First-principles data

At the GGA-PBE level, ZnGePAs [R3m] (-1% biaxial strain in the (0001) plane) shows a strain along the (0001) plane normal of 0.544 %.
At the GGA-PBE level, wurtzite ZnS [P6_3mc] (-1% biaxial strain in the (0001) plane) shows a strain along the (0001) plane normal of 0.585 %.